Q: What does DFT (r2SCAN) give for B2 Cu2 Mg1 (I4/mmm, #139) (remark: doubtful: two programs disagree under PBEsol)?
A: The in-plane ρλ product is 11.87 10⁻¹⁶ Ω m².

Q: What does DFT-PBEsol give for La2 Ru1 Sr1 Y1 (P4/mmm, #123)?
A: The in-plane ρλ product is 17.90 10⁻¹⁶ Ω m², the ρλ along the c-axis is 22.14 10⁻¹⁶ Ω m², the Poisson's ratio (Voigt–Reuss–Hill average) is 0.305, the v_L (polycrystal) is 3.559 km/s, the transverse acoustic velocity v_T in polycrystalline form is 1.884 km/s and the θ_D from elastic constants is 193.2 K.

Task: estimate the DFT-PBEsol result for Ru2 Y3 Zn1 (P4/mmm, #123).
Answer: in-plane ρλ product 9.879 10⁻¹⁶ Ω m², ρλ along the c-axis 15.85 10⁻¹⁶ Ω m², Poisson's ratio (Voigt–Reuss–Hill average) 0.310, v_L (polycrystal) 4.497 km/s, transverse acoustic velocity v_T in polycrystalline form 2.360 km/s and θ_D from elastic constants 289.6 K

Q: What does DFT (r2SCAN) give for P1 Sr1 Y2 (R-3m, #166)?
A: The in-plane ρλ product is 18.08 10⁻¹⁶ Ω m² and the ρλ along the c-axis is 61.20 10⁻¹⁶ Ω m².

Q: What does DFT (r2SCAN) give for Hf2AuC (R3m) (on the lattice of Nb2AuC)?
A: The in-plane ρλ product is 7.358 10⁻¹⁶ Ω m² and the ρλ along the c-axis is 20.12 10⁻¹⁶ Ω m².

Task: estimate the DFT-PBEsol result for MgLaCu2Ge2 (P-3m1).
Answer: in-plane ρλ product 16.19 10⁻¹⁶ Ω m², ρλ along the c-axis 14.41 10⁻¹⁶ Ω m², Poisson's ratio (Voigt–Reuss–Hill average) 0.251, v_L (polycrystal) 4.966 km/s, transverse acoustic velocity v_T in polycrystalline form 2.865 km/s and θ_D from elastic constants 361.4 K

Task: estimate the DFT (r2SCAN) result for Cu3 Ni2 Sr1 (P6/mmm, #191) (on the lattice of SrNi2Zn3).
Answer: in-plane ρλ product 15.12 10⁻¹⁶ Ω m² and ρλ along the c-axis 13.82 10⁻¹⁶ Ω m²

Task: estimate the DFT-PBEsol result for MgYZn4 (P6/mmm).
Answer: in-plane ρλ product 12.98 10⁻¹⁶ Ω m², ρλ along the c-axis 9.043 10⁻¹⁶ Ω m², Poisson's ratio (Voigt–Reuss–Hill average) 0.279, v_L (polycrystal) 4.559 km/s, transverse acoustic velocity v_T in polycrystalline form 2.523 km/s and θ_D from elastic constants 321.0 K